Simulation summary

Q: What does MACE-MPA-0 (machine-learned potential) give for CaPbZr₂O₆ (P4/mmm, no. 123)?
A: The ΔH_f is -2.88 eV/atom.

Q: What does DFT-PBE give for ZnNi₂O₄ spinel?
A: The ΔH_f is -0.99 eV/atom.

Q: What does DFT (LDA) give for Sn₂CSe₆ (C222, no. 21) (remark: doubtful: it relaxed to a cell whose proportions differ from the given one's by over 8%)?
A: The ΔH_f is 0.43 eV/atom.

Q: What does DFT-PBEsol give for Y₂AgO₄ (I4/mmm, no. 139)?
A: The ΔH_f is -2.58 eV/atom.

Task: estimate the r2SCAN+rVV10 result for Ta₃SbO₁₀ (P4mm, no. 99) (remark: doubtful: it includes the strain energy of another functional's geometry).
Answer: ΔH_f -2.51 eV/atom

Task: estimate the PET-MAD-S 1.6 (machine-learned potential) result for C14 Laves phase YRe₂.
Answer: ΔH_f -0.25 eV/atom
In the lab, it shows a formation enthalpy of -32.45 kcal/mol (298 K).

Task: estimate the DFT-r2SCAN result for Co₃PdSi₄ (R3, no. 146) (remark: doubtful: it includes the strain energy of another functional's geometry).
Answer: ΔH_f -0.38 eV/atom

Q: What does WC give for GeTaCSn (P3m1) (remark: doubtful: it includes the strain energy of another functional's geometry)?
A: The ΔH_f is 0.62 eV/atom.

Q: What does DFT-PBEsol give for YNbO₄ (Cmmm, no. 65)?
A: The ΔH_f is -3.13 eV/atom.

Task: estimate the DFT-PBE result for YFe₃Al₉ (C2/m, no. 12).
Answer: ΔH_f -0.39 eV/atom

Q: What does DFT (LDA) give for ZnGeN₂ (P-6m2, no. 187) (remark: doubtful: it relaxed to a cell whose proportions differ from the given one's by over 8%)?
A: The ΔH_f is 0.36 eV/atom.

Task: estimate the DFT (LDA) result for Sc₂InGaO₆ (R-3, no. 148) (R-3 chemical order, 100% hetero-pairs).
Answer: ΔH_f -2.91 eV/atom

Q: What does DFT (LDA) give for SnTe (P-6m2, no. 187)?
A: The ΔH_f is -0.15 eV/atom.
Experimentally, SnTe (NaCl structure (B1), Fm-3m) has a formation enthalpy of -61.2 kJ/mol, or -0.317 eV/atom (298 K).

Task: estimate the DFT-PBEsol result for TaMo (I4₁/amd, no. 141).
Answer: ΔH_f -0.09 eV/atom

Q: What does rVV10 give for zinc-blende AlN?
A: The ΔH_f is -1.52 eV/atom.
In experiments on AlN (P63mc), the formation enthalpy is -318.6 kJ/mol (298 K).

Q: What does DFT-PBE give for HfMoTi₂O₈ (P2, no. 3)?
A: The ΔH_f is -2.78 eV/atom.

Q: What does DFT-PBEsol give for AlTa₅C₆ (P-3m1, no. 164)?
A: The ΔH_f is -0.51 eV/atom.

Task: estimate the rSCAN result for gamma′-Fe4N (Pm-3m) (spins ferromagnetic) (remark: doubtful: it includes the strain energy of another functional's geometry).
Answer: ΔH_f -0.08 eV/atom
Experiment gives Fe4N (Pm-3m) a formation enthalpy of -2.5 kcal/mol (298 K).

Q: What does PBE+U give for KTl₂Mn₂F₇ (I4/mmm, no. 139)?
A: The ΔH_f is -2.68 eV/atom.

Q: What does SevenNet-0 (machine-learned potential) give for Ti₄CrFe₂Cu (R3m, no. 160)?
A: The ΔH_f is -0.29 eV/atom.

Task: estimate the DFT (LDA) result for Sc4Se3Te3 (P2/m).
Answer: ΔH_f -1.48 eV/atom

Task: estimate the DFT (LDA) result for Mg₂SbTe₂ (P6₃/mmc, no. 194) (remark: doubtful: it includes the strain energy of another functional's geometry).
Answer: ΔH_f -0.28 eV/atom

Task: estimate the DFT-PBE result for HoMn₁₂C₆ (R-3m, no. 166).
Answer: ΔH_f -0.07 eV/atom

Q: What does PBE+D3(BJ) give for VPtS₄ (P2/m, no. 10)?
A: The ΔH_f is -0.61 eV/atom.

Q: What does RPBE give for WMoN₂ (P3m1, no. 156) (remark: doubtful: it includes the strain energy of another functional's geometry)?
A: The ΔH_f is -0.15 eV/atom.

Task: estimate the optB88-vdW result for ScCuZr₂O₆ (I-42m, no. 121) (remark: doubtful: it includes the strain energy of another functional's geometry).
Answer: ΔH_f -3.00 eV/atom

Task: estimate the MACE-MPA-0 (machine-learned potential) result for YGa₂AlAs₄ (Pm, no. 6).
Answer: ΔH_f -0.47 eV/atom

Task: estimate the PET-OMat-S (machine-learned potential) result for VFeSi (F-43m).
Answer: ΔH_f -0.33 eV/atom

Task: estimate the PET-OMat-S (machine-learned potential) result for YPt2Si2 (P4/nmm).
Answer: ΔH_f -1.10 eV/atom

Task: estimate the DFT-r2SCAN result for ZrOTe (F-43m, no. 216).
Answer: ΔH_f -0.98 eV/atom

Task: estimate the DFT-PBE result for MgIn₂GeO₆ (P-6m2, no. 187).
Answer: ΔH_f -1.68 eV/atom

Task: estimate the DFT-PBE result for Pb₃Sn (R3m, no. 160).
Answer: ΔH_f 0.19 eV/atom